Crystal; observed; Theory; Electron barrier from Si into Ge [eV]; Hole barrier from Si into Ge [eV]; Calculated energy gap of Si [eV]; Calculated energy gap of Ge [eV]
Si/Ge on Si0.95Ge0.05(110); the interface of Si with Ge: conduction band offset = 0.23 eV (in size, 298 K, n-Ge on p-Si heterojunction, capacitance-voltage), valence band offset = 0.4 eV (in size, polycrystalline Ge film on n-type and p-type Si); HSE06 + spin-orbit coupling; 0.188; -1.07; 1.11; 0.229